Computed values

1. Li$_6$NiCl$_8$ (space group Fm-3m), Zn replacing Li, doped with 8.33% zinc: PBE cell length a 10.29 Å, mean distance between the dopant and its 6 nearest neighbours 2.486 Å, ΔV/V (per-atom volumes) 0.377 %